Calculated properties

Q: What does r2SCAN give for tetragonal Pt₅NiV₄ (space group No. 123) (remark: metallic, and in good metals electrons carry most of the heat)?
A: The B/G is 1.77, the longitudinal wave speed cL is 5.17 km/s, the transverse speed of sound is 2.93 km/s, the mean sound speed is 3.26 km/s, the Debye temperature is 404 K and the minimum lattice thermal conductivity κ_min is 1.1 W/m-K.

Q: What does r2SCAN give for tetragonal AlPd₃La₂Si₄ (space group No. 115) (remark: metallic, and in good metals electrons carry most of the heat)?
A: The B/G is 2.23, the longitudinal wave speed cL is 5.40 km/s, the transverse speed of sound is 2.86 km/s, the mean sound speed is 3.20 km/s, the Debye temperature is 360 K and the minimum lattice thermal conductivity κ_min is 0.88 W/m-K.